Computed values

BiF3 in Pnma | PBE | theoretical energy gap: 4.62 eV
FeSi-type AlPt | PBEsol | V/N: 14.4 Å³ per atom